Calculated properties

Compound & Space group & Case & Method & Result \\
\hline
Li3FeAl2O6 & C2/m, no. 12 & - & r2SCAN+U & calculated min. direct gap 2.77 eV \\
VCoIr & P21/m, no. 11 & - & DFT (r2SCAN) & D_calc 13.05 g/cm3; decomposition energy ΔEd (compound minus competing phases) 130 meV/atom; cohesive energy 5.78 eV per atom; DOS at EF 0.86 per eV per atom \\
B1 ZnO & - & - & diffusion Monte Carlo on cohesion (with LDA's fixed nodes, against r2SCAN) & ΔE_coh (DMC − DFT) 0.00 eV per atom \\
Cd5Te4Se & I-4, no. 82 & - & r2SCAN+rVV10 & D_calc 5.75 g/cm3; decomposition energy ΔEd (compound minus competing phases) 5 meV/atom; cohesive energy 2.49 eV per atom \\
Ni3Ir2 & R-3m, no. 166 & - & DFT (r2SCAN) & magnetic moment per atom 0.7 μB per atom \\
Zr4IrGa & P4/mcc & - & DFT (PBEsol) & G-modulus 29 GPa; Young's modulus of elasticity 82 GPa \\
ScAuGe & P63mc, no. 186 & - & DFT (LDA) & incompressibility 123 GPa \\
ZnAlON & Pmc21, no. 26 & - & DFT (r2SCAN) & electronic dielectric permittivity εel (r2SCAN meta-GGA) 4.17 \\
Ag2MgGeO4 & I-4, no. 82 & - & DFT (r2SCAN) & incompressibility 103 GPa \\
LuPdGa & P-62m, no. 189 & - & DFT (r2SCAN) & incompressibility 111 GPa \\
C12N2Br2F8 & P21/c, no. 14 & (12-2) surface & r2SCAN+D4 & γ_surf 0.1 J m-2 \\
Y2FeAl3 & R-3m & - & DFT (r2SCAN) & largest atomic magnetic moment 2.86 μB; magnetization 0.27 T; absolute value of the spin polarization at EF 19 %; E(lowest non-FM order) − E(FM) 14 meV per magnetic atom \\